Simulation summary

1. substrate-free ZrO2 film 6 cation layers thick, cut parallel to the (-111) plane of the monoclinic P21/c crystal, bare, doped with 2 N for O and 1 O vacancy per 44 Å² cell, dopants in the second cation layer: one-shot HSE06 on r2SCAN+rVV10 orbitals and geometries (remark: not checked against measurements; includes a move of the O vacancy to the surface; the k-mesh can miss a band edge) ionisation potential of the dopant-side surface 6.93 eV, electron affinity χ on the dopant side 2.06 eV, χ (surface far from the dopants) 2.52 eV, calculated bandgap (counting any surface states) 4.87 eV
2. pseudomorphic Al0.25Ga0.75N/GaN(0001), Ga atom (bonded to 4 N at 1.91 to 1.96 Å; 3.7 Å from the defect's centre; 3.6 Å into the Al0.25Ga0.75N from the interface at the N face (000-1) of GaN) at interstitial H (charge -1; 0.3 Å into the Al0.25Ga0.75N from the interface at the N face (000-1) of GaN) in a stack: r2SCAN ΔSCF on HSE06 geometries (remark: atoms' shifts narrowly missed their lab check; one small model of the interface; the alloy is an ordered stand-in; includes this model's interface dipole) Ga 2p core-level shift relative to the mean binding energy inside defect-free GaN -0.38 eV